Simulation summary

crystal & symmetry & system & method & mean outward NN displacement Δr around the defect [Å] & maximum change in position of a host atom [Å] \\
\hline
NiPd$_9$Ta$_2$ & #123 & Ni$_{\mathrm{Ta}}$[0], calculated in a cell of 48 atoms & r2SCAN & 0.005 & 0.060 \\
AgCa$_2$Se$_4$Y & #10 & Vac$_{\mathrm{Ag}}$[0], calculated in a cell of 32 atoms & PBEsol & 0.035 & 0.079 \\